Relaxed structures from a DFT study of cleavage through a sheet of Ir on Ti sites in the (100) plane of TiN (Fm-3m); 2.79 Ir per nm² or 1 per 4 primitive cells of the plane, neutral cell, cut between atomic planes 2.12 Å apart, with Ti and N outermost on both sides

They can include metastable forms, forms that only their symmetry keeps from distorting, and reference structures, such as a clean host or a free molecule. Many lattices were held, and may come from another functional. Learned potentials proposed many of the starting structures, and made any amorphous part.

A slab (1 Ir, 24 N and 23 Ti atoms), relaxed in r2SCAN with the first 16 atoms held:
48
Lattice="5.9841 0 0 0 5.9841 0 0 0 23.1" pbc="T T F"
Ti 0 0 10.481
Ti 2.992 0 10.481
N 1.496 1.496 10.481
N 4.488 1.496 10.481
Ti 0 2.992 10.481
Ti 2.992 2.992 10.481
N 1.496 4.488 10.481
N 4.488 4.488 10.481
N 0 0 12.597
N 2.992 0 12.597
Ti 1.496 1.496 12.597
Ti 4.488 1.496 12.597
N 0 2.992 12.597
N 2.992 2.992 12.597
Ti 1.496 4.488 12.597
Ti 4.488 4.488 12.597
N 1.496 1.496 6.22
N 4.488 1.496 6.188
N 1.496 4.488 6.188
N 4.488 4.488 6.22
Ti 0.001 0 6.367
Ti 2.992 0 6.367
Ti 0.001 2.991 6.367
Ti 2.992 2.991 6.367
N 0 -0.001 8.351
N 2.993 -0.001 8.351
Ti 1.496 1.496 8.425
Ti 4.488 1.496 8.351
N 0 2.992 8.351
N 2.993 2.992 8.351
Ti 1.496 4.488 8.351
Ti 4.488 4.488 8.42
N 4.488 4.488 14.516
Ti 3.041 3.04 14.743
Ti 5.936 3.04 14.743
Ti 3.041 5.935 14.743
Ti 5.936 5.935 14.743
N 1.496 1.496 14.777
N 4.488 1.496 14.765
N 1.496 4.488 14.765
Ti 1.496 1.496 16.762
Ti 4.488 1.496 16.758
Ti 1.496 4.488 16.758
N 0.035 0.035 16.924
N 2.957 0.035 16.924
N 0.035 2.957 16.924
N 2.957 2.957 16.924
Ir 4.488 4.488 16.948

A periodic cell of the crystal with a sheet of the guest (IrTi23N24), relaxed in r2SCAN:
{"group": "P4/mmm", "cell": {"a": 5.984, "c": 12.735}, "sites": [["Ir", "1d", 0.5, 0.5, 0.5], ["N", "1a", 0, 0, 0], ["N", "1c", 0.5, 0.5, 0], ["N", "2f", 0, 0.5, 0], ["N", "2g", 0, 0, 0.3353], ["N", "2h", 0.5, 0.5, 0.3324], ["N", "4i", 0, 0.5, 0.3341], ["N", "4k", 0.2481, 0.2481, 0.5], ["N", "8r", 0.2507, 0.2507, 0.1659], ["Ti", "1b", 0, 0, 0.5], ["Ti", "2e", 0, 0.5, 0.5], ["Ti", "2g", 0, 0, 0.169], ["Ti", "2h", 0.5, 0.5, 0.1617], ["Ti", "4i", 0, 0.5, 0.1683], ["Ti", "4j", 0.2493, 0.2493, 0], ["Ti", "8r", 0.2446, 0.2446, 0.3308]]}

A periodic cell of the crystal with a sheet of the guest (1 Ir, 24 N and 23 Ti atoms), relaxed in r2SCAN:
48
Lattice="5.9841 0 0 0 5.9841 0 0 0 12.8486" pbc="T T T"
N 1.529 1.496 1.124
N 4.521 1.496 1.107
Ti 0.024 3 1.081
Ti 3.034 3 1.081
N 1.529 4.488 1.107
Ti 0.025 5.976 1.084
Ti 3.033 5.976 1.084
N 4.521 4.488 1.206
N 0.034 0.002 3.237
N 3.024 0.002 3.237
Ti 4.521 1.497 3.187
N 0.034 2.992 3.236
N 3.024 2.992 3.236
Ti 1.529 4.489 3.187
Ti 1.529 1.497 3.278
Ti 4.521 4.489 3.29
N 4.521 1.498 5.344
N 1.529 4.49 5.344
Ti 0.045 0.014 5.375
Ti 3.013 0.014 5.375
N 1.529 1.499 5.36
Ti 0.045 2.983 5.373
Ti 3.013 2.983 5.373
N 4.521 4.49 5.368
Ti 1.529 1.502 7.425
Ti 4.521 4.491 7.388
N 0.04 0.011 7.509
N 3.018 0.011 7.509
Ti 4.521 1.5 7.511
N 0.04 2.989 7.509
N 3.018 2.989 7.509
Ti 1.529 4.492 7.511
N 4.521 4.487 9.368
N 1.529 1.5 9.642
Ti 0.023 5.979 9.649
Ti 3.035 5.979 9.649
N 4.521 1.502 9.681
Ti 0.02 3.01 9.658
Ti 3.038 3.01 9.658
N 1.529 4.493 9.681
Ir 4.521 4.52 11.285
Ti 1.529 1.502 11.758
N 0.101 0.066 11.86
N 2.957 0.066 11.86
Ti 4.521 1.492 11.872
N 0.097 2.926 11.863
N 2.961 2.926 11.863
Ti 1.529 4.494 11.872
